{"formula": "B6P5As", "sg": "Cm", "case": "+2.25% shear strain between [001] and [010]", "xc": "GGA-PBEsol", "hole eff. mass (directional harmonic avg.) [m0]": 0.273, "strain energy [meV per atom]": 3.046, "shear stress [GPa]": 3.639}
{"formula": "Mg2SbAs3", "sg": "Cmc21", "case": "at 0.5 GPa", "xc": "GGA-PBEsol", "hole eff. mass (directional harmonic avg.) [m0]": 0.264}
{"formula": "KYHfTiO6", "sg": "F-43m", "case": "at 2 GPa", "xc": "GGA-PBEsol", "remark": "doubtful", "hole eff. mass (directional harmonic avg.) [m0]": 1.190}
{"formula": "monoclinic C4H6N6Se3", "sg": "C2/c", "xc": "LDA", "hole eff. mass (directional harmonic avg.) [m0]": 1.819}
{"formula": "triclinic C8H6N2O2S4", "sg": "P-1", "case": "pressure: 1.5 GPa", "xc": "PBEsol+D3", "hole eff. mass (directional harmonic avg.) [m0]": 0.600}
{"formula": "triclinic C10H16N2O2", "sg": "P-1", "case": "pressure: 1 GPa", "xc": "BEEF-vdW", "remark": "doubtful", "hole eff. mass (directional harmonic avg.) [m0]": 7.685}
{"formula": "monoclinic Ga2AgS3I", "sg": "Cm", "xc": "LDA", "hole eff. mass (directional harmonic avg.) [m0]": 0.900}
{"formula": "orthorhombic ordered Sc0.5Ga0.5YN2", "sg": "Cmmm", "xc": "LAK", "hole eff. mass (directional harmonic avg.) [m0]": 0.393}
{"formula": "K2CO3", "sg": "P21/m", "case": "on the lattice of Ag2CO3", "xc": "GGA-PBEsol", "remark": "doubtful", "hole eff. mass (directional harmonic avg.) [m0]": 2.618}
{"formula": "PbAs2O6", "sg": "P-31m", "xc": "rMS-RPBEl", "hole eff. mass (directional harmonic avg.) [m0]": 0.596}
{"formula": "tetragonal ZrAu3NaTe4", "sg": "P-42m", "case": "-1.2% (100) biaxial strain", "xc": "r2SCAN+SOC", "remark": "doubtful", "hole eff. mass (directional harmonic avg.) [m0]": 1.159}
{"formula": "monoclinic benzene (C6H6)", "sg": "P21/c", "case": "+3% biaxial strain in the (001) plane", "xc": "r2SCAN+D3(BJ)-ATM", "remark": "doubtful", "hole eff. mass (directional harmonic avg.) [m0]": 2.693}
{"formula": "tetragonal ordered Hg0.6Zn0.4S", "sg": "I-4m2", "case": "under uniaxial strain of +1% in the [001] direction, other dimensions fixed", "xc": "r²SCAN", "hole eff. mass (directional harmonic avg.) [m0]": 0.195, "strain energy [meV per atom]": 0.544, "uniaxial tensile stress (negative in compression) [GPa]": 0.857}
{"formula": "rhombohedral Sc2Se3", "sg": "R-3", "xc": "GGA-PBEsol", "hole eff. mass (directional harmonic avg.) [m0]": 0.287}
{"formula": "monoclinic Al3Ga3ScN7", "sg": "Cm", "case": "under uniaxial strain of -1.5% in the [010] direction", "xc": "GGA-PBEsol", "hole eff. mass (directional harmonic avg.) [m0]": 1.013, "strain energy [meV per atom]": 2.271, "uniaxial tensile stress (negative in compression) [GPa]": -4.197}
{"formula": "monoclinic ordered In0.75Ga0.25S", "sg": "Cm", "case": "+2% biaxial strain parallel to (100), zero out-of-plane strain", "xc": "r2SCAN+D3(BJ)", "hole eff. mass (directional harmonic avg.) [m0]": 0.340, "strain energy [meV per atom]": 6.677, "mean in-plane normal stress in the tension-positive convention [GPa]": 2.130}
{"formula": "monoclinic Ga2SSeTe", "sg": "Cm", "xc": "r²SCAN", "hole eff. mass (directional harmonic avg.) [m0]": 0.670, "Hill-averaged shear modulus GH [GPa]": 20.18, "E_VRH [GPa]": 49.76, "isotropic Poisson ratio (VRH)": 0.233, "polycrystalline longitudinal sound velocity [km/s]": 3.505}
{"formula": "monoclinic In2BaO4", "sg": "P21/m", "case": "-0.8% (100) biaxial strain", "xc": "GGA-PBEsol", "hole eff. mass (directional harmonic avg.) [m0]": 1.329, "strain energy [meV per atom]": 1.475, "mean in-plane normal stress in the tension-positive convention [GPa]": -1.662}
{"formula": "tetragonal ZnPdC4N4", "sg": "P42/mcm", "case": "pressure: 3 GPa", "xc": "GGA-PBEsol", "hole eff. mass (directional harmonic avg.) [m0]": 6.269}
{"formula": "BaCaHf2O6", "sg": "Pmm2", "xc": "r²SCAN", "remark": "doubtful", "hole eff. mass (directional harmonic avg.) [m0]": 1.589}
{"formula": "triclinic Pb5GeO8", "sg": "P-1", "xc": "r2SCAN+rVV10", "remark": "doubtful", "hole eff. mass (directional harmonic avg.) [m0]": 2.197}
{"formula": "triclinic C7H8O2Te", "sg": "P-1", "case": "pressure: 2 GPa", "xc": "r2SCAN+D3(BJ)-ATM", "remark": "doubtful: the cell isn't fully relaxed", "hole eff. mass (directional harmonic avg.) [m0]": 1.601}
{"formula": "alpha-CF4", "sg": "C2/c", "xc": "r2SCAN+D3(BJ)", "remark": "doubtful", "hole eff. mass (directional harmonic avg.) [m0]": 8.226}
{"formula": "cubic WO3", "sg": "Pm-3m", "case": "pressure: 20 GPa", "xc": "MN12-SX", "remark": "doubtful", "hole eff. mass (directional harmonic avg.) [m0]": 1.500}
{"formula": "monoclinic C6H6IP", "sg": "P21/m", "xc": "LDA", "hole eff. mass (directional harmonic avg.) [m0]": 3.208}
{"formula": "monoclinic C2H6N4Se2", "sg": "P21/c", "case": "pressure: 1.5 GPa", "xc": "rVV10", "hole eff. mass (directional harmonic avg.) [m0]": 1.219}
{"formula": "PbTaNO2", "sg": "P4mm", "case": "on the lattice of CaTaNO2", "xc": "TASK", "hole eff. mass (directional harmonic avg.) [m0]": 0.376}
{"formula": "Pb2CN2Cl2", "sg": "C2/m", "xc": "GGA-PBEsol", "hole eff. mass (directional harmonic avg.) [m0]": 0.613, "Hill-averaged shear modulus GH [GPa]": 15.00, "E_VRH [GPa]": 40.24, "isotropic Poisson ratio (VRH)": 0.341, "polycrystalline longitudinal sound velocity [km/s]": 3.224}
{"formula": "trigonal AlNaSe2", "sg": "P-3m1", "xc": "LDA", "hole eff. mass (directional harmonic avg.) [m0]": 0.512, "Hill-averaged shear modulus GH [GPa]": 33.44, "E_VRH [GPa]": 83.39, "elastic constant C11 [GPa]": 119.7, "elastic constant C12 [GPa]": 39.46}
{"formula": "monoclinic C12H8AgN5O3", "sg": "C2", "xc": "r2SCAN+D3(BJ)", "remark": "doubtful", "hole eff. mass (directional harmonic avg.) [m0]": 4.003}
{"formula": "rhombohedral B7As3Sb4", "sg": "R3", "xc": "GLLB-SC", "hole eff. mass (directional harmonic avg.) [m0]": 0.226}
{"formula": "rhombohedral Pb3MgSe2Te2", "sg": "R3m", "case": "-3% (10-10) biaxial strain", "xc": "r²SCAN", "hole eff. mass (directional harmonic avg.) [m0]": 0.224, "strain energy [meV per atom]": 12.15, "mean in-plane normal stress in the tension-positive convention [GPa]": -1.846}